First-principles data

1. interstitial O in the subsurface of Al/Ru-terminated RuAl(110), weakest-bound O at 5.3 atoms/nm² (4/cell), most stable subsurface site at depth ≤ 2.15 Å, others still adsorbed: r²SCAN+rVV10 on rescaled rev-vdW-DF2 geometries (remark: the same calculation in rev-vdW-DF2 missed its lab check on pure metals; the slab may have a lower magnetic state) ΔE relative to on-surface O 1.64 eV
2. interstitial oxygen impurity just beneath the (10-10) face of ruthenium, least tightly bound of 10 adsorbed O per cell (14.4 per nm²), incorporated at its most favorable site 2.15 to 4.3 Å into the slab, with the others kept on the surface: BEEF-vdW on rescaled rev-vdW-DF2 geometries (remark: the same calculation in rev-vdW-DF2 missed its lab check on pure metals; reference state: metastable, as a structure with a displaced host atom lies lower) ΔE relative to on-surface O 0.89 eV